First-principles data

Q: What does DFT (r2SCAN) give for HfSb2 in I4/mcm?
A: The density of states within about 0.2 eV of the Fermi energy is 0.213 states/eV per atom, the Drude ħω_p (rms average over x, y and z) is 1.521 eV, the bare in-plane plasma frequency ωp,ab is 1.522 eV, the (ρλ)_avg over directions is 87.47 10⁻¹⁶ Ω m² and the basal-plane ρλ is 86.91 10⁻¹⁶ Ω m².

Q: What does hybrid DFT (HSE06) give for Ge₈S₃SeTe₄ in R-3m, #166?
A: The theoretical band gap is 0.50 eV.

Q: What does DFT-PBEsol give for YNi3Ag2 in P6/mmm?
A: The lowest zone-center optical phonon frequency (negative if imaginary) is -59.92 cm-1.

Q: What does MACE-MPA-0 (machine-learned potential) give for RhIrNi2Al4 in Pmm2?
A: The lowest zone-center optical phonon frequency (negative if imaginary) is 81.07 cm-1.

Task: estimate the DFT-PBEsol result for GeC₂N₄ in Pn-3m, #224 (remark: doubtful: two programs disagree under PBEsol).
Answer: E_f 0.25 eV atom⁻¹

Task: estimate the PBEsol+DMFT result for HfMoSe₃Te in P3m1, #156.
Answer: largest long-lived d-shell local moment in the paramagnetic state 0.045 μ_B, max. d-shell μ_inst 1.791 μ_B and m*/m_band 1.003

Q: What does r2SCAN0 give for AgCdAlTe₃ in Cm, #8?
A: The theoretical band gap is 2.20 eV.

Q: What does DFT (r2SCAN) give for GeSnO₄ in Cc, #9 (remark: without LO-TO splitting)?
A: The highest-frequency Γ mode without LO–TO splitting is 937 cm-1.

Task: estimate the DFT (r2SCAN) result for SnZn₄Te₂Se₃ in Cm, #8.
Answer: theoretical direct band gap 1.716 eV

Q: What does MACE-MPA-0 (machine-learned potential) give for HfNbP₂ in R3m, #160 (remark: without LO-TO splitting)?
A: The highest-frequency Γ mode without LO–TO splitting is 304 cm-1.

Task: estimate the TPSS result for CaAuMgSi₂ in I-4m2, #119.
Answer: V/N 19.4 Å³/atom

Q: What does DFT-PBEsol give for LaCu₅F₈ in I-4m2, #119?
A: The lowest zone-center optical phonon frequency (negative if imaginary) is -75.55 cm-1.

Task: estimate the DFT (r2SCAN) result for Zr₂Si₂TeSe in P4mm, #99.
Answer: E_f -1.05 eV atom⁻¹

Q: What does hybrid DFT (HSE06) give for CaSi₂Al₂ in P4/nmm, #129?
A: The E_f is -0.16 eV atom⁻¹.

Q: What does DFT (r2SCAN) give for W₂MnS₄Se₂ in P3m1, #156 (remark: not the ground state)?
A: The density of states within about 0.2 eV of the Fermi energy is 0.153 states/eV per atom, the spin polarization near EF is 81.41 % and the highest spin magnetic moment among all atomic sites is 3.322 μ_B.

Q: What does CHGNet 0.3.0 (machine-learned potential) give for Al₄AsS₃ in I4/mmm, #139 (ε_[001] = +1.2%, uniaxial)?
A: The lowest zone-center optical phonon frequency (negative if imaginary) is -285.1 cm-1.

Task: estimate the hybrid DFT (HSE06) result for Pt₂Si in Immm, #71.
Answer: theoretical band gap 0.00 eV

Task: estimate the DFT (r2SCAN) result for BaMg₂SeS₂ in Immm, #71.
Answer: orientationally averaged effective hole mass (harmonic average) 0.495 m_0

Q: What does DFT-PBEsol give for Mg₄CoPt₃Sb₄ in P-43m, #215?
A: The E_f is -0.57 eV atom⁻¹.

Q: What does DFT (r2SCAN) give for vacancy-ordered double perovskite Rb₂SnCl₆ (ε_[001] = +1%, uniaxial)?
A: The crystal density is 3.152 g/cm3, the ⟨dNN⟩ is 2.702 Å, the d_min(Sn–first shell) is 2.446 Å, the d_max from Sn to its first coordination shell is 2.452 Å and the mean lateral strain ε_lat is -0.321 %.

Q: What does r2SCAN+D3(BJ)-ATM+SOC give for In₃PAsBi in Imm2, #44?
A: The V/N is 30.2 Å³/atom.

Q: What does LAK give for NaCuAl₂O₄ in R-3m, #166 (periodic 1/1 multilayer)?
A: The V/N is 9.4 Å³/atom.

Task: estimate the MACE-MPA-0 (machine-learned potential) result for ZnCd3Sb4P4 in P1.
Answer: V/N 26.8 Å³/atom

Task: estimate the hybrid DFT (HSE06) result for CsPbCl₃ in I4/mcm, #140 (lattice fixed to that of CsPbBr₃).
Answer: theoretical band gap 3.31 eV

Task: estimate the evGW0@r2SCAN result for BeCdSSe in Pmc21.
Answer: theoretical band gap 3.41 eV

Task: estimate the hybrid DFT (HSE06) result for ZnZrNi₂ in P4/mmm, #123.
Answer: bulk modulus B0 137 GPa

Task: estimate the DFT (r2SCAN) result for Ba₂BO₃Br in P321, #150.
Answer: crystal density 3.915 g/cm3, ⟨dNN⟩ 2.019 Å, unit-cell parameter a 5.263 Å, c 7.308 Å and average distance between Ba and its 3 nearest neighbours 2.485 Å

Task: estimate the DFT-PBEsol result for SrB₂HfO₆ in R-3c, #167.
Answer: elastic stiffness coefficient c13 74.51 GPa, elastic stiffness coefficient c33 120.7 GPa, elastic stiffness coefficient c44 23.97 GPa, VRH Poisson's ratio 0.332, polycrystalline P-wave velocity 5.585 km s⁻¹ and transverse sound velocity vt of the polycrystalline aggregate 2.798 km s⁻¹

Q: What does MACE-MPA-0 (machine-learned potential) give for SrCd₂O₃ in P-3m1, #164?
A: The E_f is -1.71 eV atom⁻¹.

Q: What does PET-OMat-S (machine-learned potential) give for Al₃BP₃As in Pmm2, #25 (under biaxial strain of +0.5% in the (001) plane)?
A: The energy relative to the unstrained structure is 0.440 meV/atom and the mean in-plane normal stress in the tension-positive convention is 0.741 GPa.

When Ta2O5 (phase not stated) is measured, the formation enthalpy is -489 kcal/mol (298 K).
Task: estimate the DFT-PBEsol result for Ta₂O₅ in Cmmm, #65 (P2/m starting geometry).
Answer: E_f -2.88 eV atom⁻¹

Q: What does rMS-RPBEl give for Ru6ZnGaSn4 in P6/mmm?
A: The density of states within about 0.4 eV of the Fermi energy is 0.905 states/eV per atom, the spin polarization near EF is -18.60 % and the highest spin magnetic moment among all atomic sites is 0.892 μ_B.